monoclinic AlGa7P3As5 [Cm], S on the P site (site 3 of 3), 1 in 6 by DFT (PBEsol) (remark: doubtful) → substitution energy 0.31 eV
wolframite-type nickel(II) molybdate, Se on the Ni site, 1 in 4 by r2SCAN meta-GGA (remark: not the ground state) → total spin moment ms of the cell 4 Bohr magnetons, maximum local spin moment 1.662 Bohr magnetons
MoIr3 [P63/mmc], Y substituting for Mo, 1 in 6 by HSE06 hybrid DFT → substitution energy -0.68 eV
WMo3S4Te4 [Pmm2], neutral Mo vacancy (next to 2 S), 24-atom cell, from the pure elements by HSE06 hybrid DFT (remark: doubtful: it includes the strain energy of another functional's geometry) → ΔEf 4.67 eV
trigonal WTaSe3Te [P3m1], Nb on the Ta site (next to 3 Se and 3 Te), 1 in 8 by HSE06 hybrid DFT (remark: doubtful: the cells may differ in a second way, such as a distortion that only some of them made, so their differences needn't come from the stated change) → density of electronic states g(E) within roughly 0.4 eV on either side of the Fermi level 0.276 states/eV per atom
monoclinic ZnMg3Ca [P2_1/m], (0 1 0) face, 8.5 Å film by r2SCAN+D3(BJ) (remark: doubtful) → density of electronic states g(E) within roughly 0.2 eV on either side of the Fermi level 0.454 states/eV per atom
η-uranic oxide, (1 0 0) face, 5.2 Å film by r2SCAN+rVV10 → electron affinity (EA) 5.71 eV
Y4AuAsSe2 [P2/m], neutral Au vacancy, 32-atom cell, from the pure elements by HSE06 hybrid DFT (remark: doubtful: it includes the strain energy of another functional's geometry) → ΔEf 1.58 eV
trigonal manganese ditelluride (MnTe2) [P-3m1] by r2SCAN meta-GGA → density of electronic states g(E) within roughly 0.4 eV on either side of the Fermi level 0.376 states/eV per atom, DOS spin polarization near EF 63.44 %, maximum local spin moment 3.764 Bohr magnetons [experiment: MnTe2 (pyrite, Pa-3): ordered moment 5 μB (for Mn)]
monoclinic Al6WNb [C2/m], (0 1 0) face, 5.8 Å film by r2SCAN meta-GGA → E_surf 2.00 J/m^2
monoclinic Au2Ir2RhRu3Mg8 [Pm] by optB88-vdW → theoretical bandgap energy 0.00 eV
trigonal Al2ZnNi2 [P-3m1] by DFT-LDA → density of electronic states g(E) within roughly 0.4 eV on either side of the Fermi level 0.425 states/eV per atom
FePd2Cu [P4/mmm], neutral Pd vacancy, 32-atom cell by r2SCAN meta-GGA → density of electronic states g(E) within roughly 0.4 eV on either side of the Fermi level 0.595 states/eV per atom, DOS spin polarization near EF -56.12 %, total spin moment ms of the cell 29.76 Bohr magnetons, maximum local spin moment 3.377 Bohr magnetons
V3B3C [Cmcm], (001) surface, 7.4 Å film by r2SCAN+D3(BJ) → E_surf 4.17 J/m^2
tetragonal CdPb2S2Se [I4/mmm], Ga on the Pb site, 1 in 10 by BEEF-vdW (remark: doubtful: it includes the strain energy of another functional's geometry) → substitution energy 0.81 eV
monoclinic InCuPd4 [C2/m], Pt on the Pd site (next to 2 Cu, 3 In and 7 Pd), 1 in 24 by DFT (PBEsol) → substitution energy 0.13 eV
monoclinic Zn4SSe3 [Cm], (0 1 0) face, 5.9 Å film by HSE06 hybrid DFT → ionization potential (IP) 6.38 eV
monoclinic VHfSe3Te [Cm], sheet, 1 layer by r2SCAN+D3(BJ) → theoretical bandgap energy 0.00 eV
trigonal ZrBaAs2O8 [P-3], Si on the As site, 1 in 6 by PET-OMat-S (machine-learned potential) → substitution energy -3.28 eV
YGaAl2N4 [Pm], neutral N vacancy (next to 1 Al, 2 Ga and 1 Y), 32-atom cell by r2SCAN meta-GGA → total spin moment ms of the cell 1 Bohr magnetons, maximum local spin moment 0.067 Bohr magnetons
tetragonal Ga2IrRuSr [I-4m2], (1 0 0) face, 6.4 Å film by r2SCAN meta-GGA → E_surf 1.58 J/m^2
monoclinic ZrRb2Cl4Br2 [C2/m], (0 1 0) face, 7.2 Å film by rev-vdW-DF2 → electron affinity (EA) 3.76 eV
monoclinic MoWNb2S8 [Pm], Sb on the Nb site (site 1 of 2), 1 in 4 by rev-vdW-DF2 → density of electronic states g(E) within roughly 0.4 eV on either side of the Fermi level 0.388 states/eV per atom
tetragonal silver tantalate (AgTaO3) [P4/mbm], (1 0 0) face, 11.0 Å film by mTASK → electron affinity (EA) 2.17 eV
CsCl-type cobalt monosilicide, Au on the Co site, 12.5% Au by mBEEF → density of electronic states g(E) within roughly 0.4 eV on either side of the Fermi level 0.509 states/eV per atom, DOS spin polarization near EF -52.28 %, total spin moment ms of the cell 4.913 Bohr magnetons, maximum local spin moment 0.904 Bohr magnetons
monoclinic La2InScSe6 [Pm] by revM11 → theoretical bandgap energy 5.97 eV
chalcopyrite ZnGeSb2 [I-42d] by HSE06 hybrid DFT → theoretical bandgap energy 0.49 eV
monoclinic Al4Ni2PtIr [Cm], Cu on the Ni site (next to 8 Al, 4 Ir, 1 Ni and 1 Pt), 1 in 8 by SCAN+rVV10 → density of electronic states g(E) within roughly 0.4 eV on either side of the Fermi level 0.394 states/eV per atom
rhombohedral elemental iron (Fe) [R-3m], (0001) face, 7.7 Å film by AM05 (remark: doubtful: it includes the strain energy of another functional's geometry) → E_surf 3.31 J/m^2 [experiment: Fe (α (bcc), Im-3m): mean surface energy 2.2 J/m²]
Ti2NbMo3 [C2], Fe substituting for Mo (next to 6 Mo, 4 Nb and 4 Ti), 1 in 12 by HSE06 hybrid DFT → density of electronic states g(E) within roughly 0.4 eV on either side of the Fermi level 0.639 states/eV per atom
orthorhombic In3As2Sb [Cmc2_1], (1 1 0) face, 8.6 Å film by r2SCAN meta-GGA → theoretical minimum direct band gap 1.341 eV
tetragonal NiMo4Ta5 [P4/mmm], (1 1 0) face, 6.8 Å film by HSE06 hybrid DFT (remark: doubtful: it includes the strain energy of another functional's geometry) → E_surf 2.94 J/m^2